Computed values

(11-20)-oriented Hg surface (space group P6/mmm), film thickness 8.4 Å; PET-OMat-S (machine-learned potential); surface energy per unit area 0.0 J m⁻²
MnP-type PdGe (space group Pnma), (010) surface, 7.2 Å film; DFT-PBE; mean distance to the closest neighbouring atom 2.484 angstrom; separation of the film's two opposite outermost atomic planes 5.228 angstrom; min. internuclear distance 2.464 angstrom
stishovite (SiO2) (space group P42/mnm), (101) slab, film thickness 9.0 Å; rVV10 (remark: doubtful: it includes the strain energy of another functional's geometry); surface energy per unit area 2.1 J m⁻² [measured: SiO2 (amorphous): mean surface energy 0.26 J/m² (296 K, total surface energy, anhydrous, heat of solution)]
GeCrTe3 (space group R-3), sheet, 2 layers; HSEsol; calculated VBM–CBM gap 0.9 eV [measured: bulk GeCrTe3 (R-3): band gap 0.6 eV (indirect, approximate)]
1T-TiSe2, two-dimensional crystal, 2 ML; DFT-PBEsol; work function φ 5.4 eV
cubic CaZrO3 (space group Pm-3m), Nb_Zr defect, x_Nb = 12.5%; DFT-r2SCAN; unit-cell edge length a 4.100 angstrom; average nearest-neighbor distance at the 6-coordinate dopant site 2.005 angstrom; relative variation of the volume per atom -1.046 %
MgH4ZnO4 (space group P2/m), two-dimensional crystal, 2 ML; r2SCAN+D3(BJ); electron affinity χ 0.8 eV
HfSnO4 (space group P21/c); DFT-PBE; unit-cell edge length a 5.832 angstrom; lattice constant b 4.838 angstrom; c-axis lattice parameter 5.817 angstrom; mass density 7.896 g/cm^3; mean distance to the closest neighbouring atom 2.086 angstrom; angle β between the conventional lattice vectors a and c 112.3 deg
Ta3Nb3As2P4 (space group Cm), Hf_Ta defect (site 2 of 3), x_Hf = 16.7%; DFT-PBE; density of states within about 0.4 eV of the Fermi energy 0.289 states/eV per atom
(100)-oriented Au9HgSn2 surface (space group C2), film thickness 8.7 Å; DFT-PBE; density of states within about 0.2 eV of the Fermi energy 0.311 states/eV per atom
(110)-oriented rock-salt LiCl surface, film thickness 5.4 Å; PBE+D3(BJ); electron affinity χ 1.8 eV
Al4P2AsSb (space group Pmm2); DFT-r2SCAN; hole eff. mass (directional harmonic avg.) 0.369 m_e
CoNi3Si4 (space group Pm), Al_Si defect (site 3 of 4), on 1 of 16 sublattice sites; MACE-MPA-0 (machine-learned potential); substitution energy E_sub 0.1 eV
Zr2AlRu3 (space group P-3m1); DFT-PBEsol; average volume per atom 16 A^3/atom
TiHfCN (space group R3m), P_C defect, on 1 of 7 sublattice sites; RPBE; density of states within about 0.4 eV of the Fermi energy 0.304 states/eV per atom
Hf2ZrBC2 (space group P3m1), Ti substituting for Zr, 1 in 4; PET-OMat-S (machine-learned potential); substitution energy E_sub 0.4 eV